{"formula": "alpha-strontium monoaluminate", "xc": "r2SCAN+U, at the ground state's structure", "estimated EC − E_5d(Ce³⁺) [eV]": 0.72}
{"formula": "lanthanum tetraphosphate", "sg": "C222₁", "xc": "PBEsol, at the ground state's structure", "estimated EC − E_5d(Ce³⁺) [eV]": 0.87}
{"formula": "La₂O₂(O₂)", "sg": "C2/m", "xc": "PBEsol, at the ground state's structure", "estimated EC − E_5d(Ce³⁺) [eV]": 0.14}
{"formula": "pyrochlore Y2Hf2O7", "sg": "Fd-3m", "xc": "PBEsol, at the ground state's structure", "estimated EC − E_5d(Ce³⁺) [eV]": -0.37}
{"formula": "La₂Si₃O₉", "sg": "P6₃/m", "xc": "r2SCAN+U, at the ground state's structure", "estimated EC − E_5d(Ce³⁺) [eV]": 0.69}
{"formula": "LiY(CO₃)₂", "sg": "I4̄2d", "xc": "PBEsol, at the ground state's structure", "estimated EC − E_5d(Ce³⁺) [eV]": 0.73}
{"formula": "YAP (yttrium monoaluminate)", "xc": "PBEsol, at the ground state's structure", "estimated EC − E_5d(Ce³⁺) [eV]": 0.65}
{"formula": "Ca₂P₂Se₆", "sg": "P2₁/c", "xc": "r2SCAN+U, at the ground state's structure", "estimated EC − E_5d(Ce³⁺) [eV]": 0.55}